Computed values

Q: What does PBEsol on r²SCAN geometries give for Ru impurity in cobalt disilicide in Fm-3m, cubic (Δμi ≤ 0 and vacancy E_f ≥ 0 as the only bounds on the rich limits, no limits from other compounds) (remark: the same calculation in r2SCAN missed its lab check; this route is in doubt)?
A: The equilibrium Ea for Co-vacancy-assisted diffusion from the ground-state site, Co-rich is 5.96 eV and the activation energy for Co-vacancy-mediated diffusion at equilibrium under Si-rich conditions, referenced to the most stable site is 2.67 eV.